DFT results

the reaction Al(N(CH3)2)3* + TiF4* → Al(N(CH3)2)3F* + TiF3* on Al-terminated Al3Ti(110) / rev-vdW-DF2 (remark: this method missed its lab check; only an estimate, as no saddle converged) / activation energy relative to the separately adsorbed reactants 1.37 eV
step MoO2Br2* + B* → MoO2Br* + BBr* on Mo(110) with a preadsorbed B coverage of 23.2 nm⁻², lateral cell area: 1.12 nm² / r2SCAN+rVV10//rev-vdW-DF2 (remark: the same calculation in rev-vdW-DF2 missed its lab check on clean surfaces' barriers; only an estimate, as no saddle converged) / activation energy relative to the separately adsorbed reactants 0.21 eV
reaction Rh(acac)(CO)2* + O* → Rh(CO)2* + CH3C(O)2CHC(CH3)O* on Rh(111) precovered with 5.1 O per nm², 1.57 nm² cell, acac: acetylacetonate / RPBE//rev-vdW-DF2 (remark: the barrier may be too low, as DFT didn't follow the whole path; DFT didn't follow the whole path) / activation energy relative to the separately adsorbed reactants 1.80 eV
surface step CH3C(C)CC(CH)CH2* + O* → CH2C(C)CC(CH)CH2* + OH* on the (10-15) face of ruthenium / r2SCAN+rVV10//rev-vdW-DF2 (remark: the same calculation in rev-vdW-DF2 missed its lab check) / activation energy relative to the separately adsorbed reactants 1.08 eV